{"formula": "ZnN", "sg": "F-43m", "xc": "HSE06 hybrid DFT", "formation enthalpy [eV per atom]": 0.90}
{"formula": "CoBi2O6", "sg": "P-31m", "xc": "r2SCAN meta-GGA", "V/N [Å³/atom]": 12.6}
{"formula": "Ga5PAsSb3", "sg": "Imm2", "case": "at 1 GPa", "xc": "PBEsol+D3", "V/N [Å³/atom]": 25.1}
{"formula": "CaIrZn", "sg": "Imma", "xc": "DFT (PBEsol)", "formation enthalpy [eV per atom]": -0.40}
{"formula": "SnPbSi2O8", "sg": "Cmmm", "xc": "r2SCAN meta-GGA", "effective mass of electrons [m₀]": 0.25}
{"formula": "Ba2MgPd", "sg": "R3m", "xc": "r2SCAN meta-GGA", "near-Fermi-level density of states (DOS, window half-width ≈ 0.2 eV) [states/eV per atom]": 0.684, "⟨v_F⟩ [10⁵ m/s]": 3.361, "direction-averaged Drude plasma frequency [eV]": 2.312, "basal-plane Drude plasma energy ħω_p [eV]": 2.215, "bare c-axis plasma frequency ω_p,c [eV]": 2.495, "(ρλ)_avg over directions [10⁻¹⁶ Ω m²]": 41.13}
{"formula": "Ta3W5", "sg": "Im-3m", "xc": "r2SCAN meta-GGA", "V/N [Å³/atom]": 16.6}
{"formula": "FeB-type HfSi", "case": "+2.25% [010]/[100] shear strain", "xc": "DFT (PBEsol)", "calculated bandgap energy [eV]": 0.00}
{"formula": "InGa2B2P5", "sg": "R3m", "case": "at 1.5 GPa", "xc": "SevenNet-0 (machine-learned potential)", "remark": "without LO-TO splitting", "top zone-centre optical mode [cm^-1]": 616}
{"formula": "LaPd2GeSi", "sg": "I4mm", "case": "with the lattice vectors of LaCu2GeSi", "xc": "r2SCAN meta-GGA", "near-Fermi-level density of states (DOS, window half-width ≈ 0.2 eV) [states/eV per atom]": 0.512}
{"formula": "Y3PtZn2", "sg": "P4/mmm", "xc": "HSE06 hybrid DFT", "elastic stiffness c33 [GPa]": 108.7, "elastic stiffness c44 [GPa]": 45.77, "Poisson's ratio from the Hill-averaged bulk and shear moduli": 0.280, "polycrystalline P-wave velocity [km s⁻¹]": 4.166, "transverse acoustic velocity v_T in polycrystalline form [km s⁻¹]": 2.303, "Debye temperature from elastic wave velocities [K]": 271.3}
{"formula": "Ca2Zn3Se5", "sg": "R3m", "xc": "DFT-LDA", "calculated smallest direct gap [eV]": 1.475}